Q: What does LDA (VWN) give for a sheet of ScSbSTe2 [R3m] (3 layers thick)?
A: The DOS at EF is 0.206 states/eV per atom.